Hf(NMe2)4 adsorbed on bare θ-TaN(0001), ending in Ta, coverage 1.12 per nm², intact by r²SCAN+rVV10 (remark: the surface is metastable, as it has a lower form; at best metastable, as a reacted form is lower in r2SCAN+rVV10) -> Q_Bader(adsorbate), net -0.63 e, work function change upon adsorption -2.10 eV
clean NiAl(110), N atom (bonded to 2 N, and to Ni of the surface) of intact adsorbed benzotriazole, coverage 1.08 per nm² by RPBE ΔSCF on r²SCAN+rVV10 geometries (remark: not checked against measurements) -> core-level N 1s binding-energy shift (relative to N bonded to 2 N in gaseous benzotriazole, after adding the adsorbate-free surface's work function) -1.19 eV
NiSi2(111) slab with one Ag atom substituted at the Ni site 0.7 Å below its Si-terminated surface, Ag relaxes off the site by RPBE on rescaled rev-vdW-DF2 geometries (remark: the same calculation in rev-vdW-DF2 missed its lab check on pure metals) -> reaction energy for substituting Ag for Ni, consuming solid Ag and forming ferromagnetic solid Ni 2.05 eV
adsorbate-free Cu(111), intact adsorbed imidazole, coverage 1.14 per nm² by r²SCAN on r²SCAN+rVV10 geometries -> work function after adsorption 2.75 eV
conversion of SiH4* + F* to SiH3* + HF* on the Si-terminated (011) slab of RhSi in the MnP structure (unit cell with b < a < c) by r²SCAN+rVV10//rev-vdW-DF2 (remark: the same calculation in rev-vdW-DF2 missed its lab check; only an estimate, as no saddle converged) -> activation energy E_a (reference: reactants adsorbed separately) 0.95 eV
intact Zn–O bond near the amorphous HfO2/amorphous InGa3Zn2O8 interface, 0.3 Å into the amorphous HfO2 from interface 1, total charge 0, reaction: Zn-O + H2 → Zn-H + H-O by HISS (remark: one path at one site in one model; the bonds that change differ from those named; an end point may not be fully relaxed; may include a change elsewhere in the stack; the end differs between HSE06 and r2SCAN; not checked against measurements) -> back-reaction barrier, E_b,rev 0.56 eV, reaction energy -0.43 eV
unmodified (10-10) surface of B4-type (wurtzite) ZnO, ligand transfer O* + NbF5 → O-NbF4* + F*, which hands F to a top Zn atom (originally bonded to 3 O), 1.34 nm² cell by transition-state theory on ωB97M-V//r²SCAN+rVV10 (remark: not checked against measurements; a higher saddle may lie on the way) -> log10 of the unimolecular rate constant in s⁻¹ at 150 °C, adsorbed state to transition state 6.1, log10 of the unimolecular rate constant in s⁻¹ at 250 °C, adsorbed state to transition state 7.5, log10 of the unimolecular rate constant in s⁻¹ at 350 °C, adsorbed state to transition state 8.4
quartz (SiO2) (P3_221), zirconium atom occupying a silicon lattice site, charge -1, spin 1/2, about C2 symmetry, nucleus: O with 1 Si at 1.58 Å and 1 Zr at 2.02 Å, 2.02 Å from the atom with the most spin, mean of 2 alike by HSE (remark: a lower, rearranged state exists) -> ¹⁷O isotropic hyperfine coupling constant -0.40 MHz, anisotropic part b of the ¹⁷O hyperfine interaction (A∥ = a_iso + 2b) -4.02 MHz, ¹⁷O C_Q -2.56 MHz, EFG asymmetry (V_xx − V_yy)/V_zz 0.27, spin density integrated over the atom's Voronoi cell 0.048 electrons, PAW-sphere p spin population of the atom 0.011 electrons
gaseous C6H4Cl (SMILES Clc1cc[c]cc1) by ωB97M-V//ωB97X-D3(BJ) (remark: not checked against measurements) -> EA_ad 1.46 eV
non-crystalline In-Zn oxide of metal composition In:Zn = 1:1, O atom (bonded to 1 In and 3 Zn; 3.09 Å from the defect) at an O vacancy holding one H (charge +1; as H on metal; the missing O was bonded to 4 In; nearest metals In at 2.1 Å, In at 2.2 Å, In at 2.2 Å, In at 2.4 Å and Zn at 3.5 Å) by r²SCAN (remark: such values missed their lab check; a learned potential made the glass) -> ¹⁷O quadrupole coupling constant (C_Q) -1.16 MHz, electric-field-gradient (EFG) asymmetry η 0.20
wz-AlN:Sr,Hf with 8.33% Sr and 8.33% Hf as percentages of all cation sites, stress-free, one quasi-random Al40Sr4Hf4N48 cell by r²SCAN (remark: the same calculation in r2SCAN+rVV10 missed its lab check) -> high-frequency relative permittivity ε_∞ perpendicular to c 4.67, optical dielectric constant along the c-axis 4.88
potassium–manganese neutral-atom pair in isolation, lowest electronic state found, relative to the separate atoms by scalar-relativistic CCSD(T) (remark: not checked against measurements) -> interatomic potential at 1.8 Å 5.601 eV, interatomic potential at 2.4 Å 1.716 eV, interatomic potential at 2.6 Å 1.011 eV, interatomic potential at 2.8 Å 0.533 eV, interatomic potential at 3 Å 0.227 eV, interatomic potential at 3.25 Å 0.014 eV
amorphous In-Ga-Zn-O (In:Ga:Zn = 1:3:2), O atom (bonded to 2 Ga and 2 Zn; 2.48 Å from the defect) (the lower in coupling of 2 such) at an O vacancy holding two H (charge 0; as two H on metals; the missing O was bonded to 1 Ga and 3 Zn; nearest metals Ga at 1.8 Å, Zn at 2.0 Å, Zn at 2.2 Å, Zn at 2.2 Å and Ga at 3.0 Å) by r²SCAN (remark: such values missed their lab check; a learned potential made the glass) -> ¹⁷O quadrupole coupling constant (C_Q) -3.73 MHz, electric-field-gradient (EFG) asymmetry η 0.56
gas-phase EI fragmentation InF(NH2)2 + e⁻ → [In(NH2)2]⁺ + F + 2e⁻ by CCSD(T)//ωB97X-D3(BJ) (remark: not checked against measurements) -> thermochemical threshold at 0 K 11.64 eV
ferroelectric LiNbO3 (R3c), titanium at an interstitial site, in the growth that favours it most, with chemical potentials relative to the elements of -2.89 eV for Ti by r²SCAN with HSE06 band edges (remark: a lower state may be missing; not checked against measurements) -> defect formation energy of the +2 charge state for E_F at the valence band edge -6.20 eV
gas-phase ligand-exchange reaction WCl6 + SiH(CH3)3 → WHCl5 + SiCl(CH3)3 by ωB97M-V//ωB97X-D3(BJ) (remark: not checked against measurements; part of the path wasn't followed, so the barrier may be higher) -> enthalpy of activation at 298 K (singlet pathway, from separated reactants) 42.4 kJ/mol
CH2OH* dissociation to HCHO* + H* on the Al3Sc(111) surface exposing both Al and Sc by harmonic transition-state theory on RPBE//rev-vdW-DF2 -> log10 of the forward rate constant in s⁻¹ at 200 °C 7.7, log10 of the forward rate constant in s⁻¹ at 300 °C 8.5, log10 of the forward rate constant in s⁻¹ at 400 °C 9.2, log10 of the reverse rate constant in s⁻¹ at 300 °C, per site at unit coverages 0.0
2H-MoS2:V (P63/mmc, [V] = 7.7×10²⁰ cm⁻³, 4.17% of Mo sites), bulk layered crystal, periodic array of neutral dopants, at the undoped r2SCAN+rVV10 lattice, no spin-orbit coupling by HSE06 on r²SCAN+rVV10 geometries (remark: not checked against measurements) -> energy difference between the valence band edge and the Fermi level (E_v − E_F) 0.388 eV, E_C − E_F 1.764 eV
interstitial O in loosely packed, low-density amorphous InGaZnO4 (5.24 g/cm³), at a site where it rests at charge 0 as a peroxide ion, with O bonded to In at 2.18 Å, In at 2.21 Å, and O bonded to Ga at 1.96 Å, In at 2.22 Å, Fermi level at the conduction band minimum, against ½O2 by HSE (remark: a learned potential made the glass; not checked against measurements, and a related check on crystals missed; one site in one model) -> energy of formation for charge state 0 0.68 eV, energy of formation for charge state -2 -1.99 eV
titanium silicide (TiSi2) (Fddd), fluorine atom occupying a silicon lattice site, with a the shortest axis and c the longest by r²SCAN + defect scattering theory (remark: not checked against measurements) -> average residual resistivity per at.% over crystal directions, dilute limit 26.7 μΩ cm per at.%, specific residual resistivity along the a axis (dilute limit) 24.7 μΩ cm per at.%, b-axis residual resistivity per atomic percent in the dilute limit 26.8 μΩ cm per at.%, specific residual resistivity along the c axis (dilute limit) 28.8 μΩ cm per at.%
clean TiN(100), surface Ti atom (bonded to 5 N, and to I of the adsorbate; 0.1 Å below the adsorbate-free surface's top heavy atom) beside intact adsorbed EtI, coverage 0.86 per nm² by r²SCAN on r²SCAN+rVV10 geometries -> Bader effective charge of titanium in the ground state 1.81 e, Ti Bader charge (core-hole state, incl. hole charge) 1.43 e
gas-phase dissociative ionization e⁻ + SnH2(thf) → SnH(thf)⁺ + H + 2 e⁻, thf: tetrahydrofuran by r²SCAN-D4//ωB97X-D3(BJ) (remark: not checked against measurements) -> thermochemical threshold at 0 K 8.52 eV
Si3≡Si• dangling bond near the SiO2/Si(001) interface, 0.7 Å into the Si from interface 2, total charge +1, reaction: Si-H + H in a bond of the channel → bare Si + H2 by r²SCAN + transition-state theory with a kT/h prefactor (remark: one path at one site in one model; the reactants have a lower arrangement; the same calculation in HSE06 missed its lab check) -> base-10 logarithm of the zero-point-corrected forward rate in s⁻¹ at 125 °C 5.9, base-10 logarithm of the zero-point-corrected forward rate in s⁻¹ at 400 °C 9.0
SiH3(NiPr2) adsorbed on amorphous HfO2 with 6.7 OH per nm², coverage 0.84 per nm², intact by r²SCAN+rVV10 (remark: one small patch, and a learned potential made the glass) -> shortest bond from adsorbate H to surface Hf 2.35 Å, largest change in Si-H bond length on adsorption 0.015 Å